Crystal  Space group  Case  Functional  Result
gaseous triisopropoxyborane (B(OiPr)3)  -  O atom (bonded to B and C; one of 3 alike), isolated molecule  r2SCAN+rVV10  O–B bond length 1.37 angstrom; O–C bond length 1.44 angstrom
4H-SiC  P63mc  B on C's site next to interstitial O, 4H polytype, charge -1, Cs symmetry  r2SCAN  O-B bond distance at the defect site 1.432 angstrom; net integrated spin magnetization 0 μB